N_Se (3-fold site) in Chevrel-phase Mo3Se4 (substituted fraction x = 1/16) was studied in HSE, where its calculated widest gap near the Fermi level equals 0.919 eV and its calculated gap between filled and empty levels equals 0.000 eV. Experimentally, undoped Mo3Se4 (Chevrel phase, R-3) has a band gap of 0 eV (a metal, no gap). Within r²SCAN, GeSi6C [Pmm2] is found to have a density of states within about 0.4 eV of the Fermi level of 0.055 states/eV per atom. strontium vanadium cobalt phosphide (SrVCoP2) [I-4m2] was studied in HSE, where its magnetic moment equals 0.54 μB per atom. Within GGA-PBEsol, the Sc-Au-In compound Sc5Au4In [P4/mmm] is found to have a bulk modulus of 104 GPa.